Calculated properties

* AgHg2GaSe4 (I-4, no. 82): r2SCAN+rVV10 density 6.96 g/cm^3, formation energy with respect to competing phases 19 meV atom⁻¹, E_coh 2.68 eV/atom
* YFe2B2 (I4/mmm): r2SCAN density 6.19 g/cm^3, formation energy with respect to competing phases 48 meV atom⁻¹, E_coh 5.51 eV/atom, N(E_F) 0.33 per eV per atom
* Sr3(AsO4)2 (R-3c), no spin: r2SCAN density 4.96 g/cm^3, E_coh 5.12 eV/atom
* Cu2InBS4 (I-42m, no. 121): r2SCAN density 4.59 g/cm^3, formation energy with respect to competing phases 20 meV atom⁻¹, E_coh 4.04 eV/atom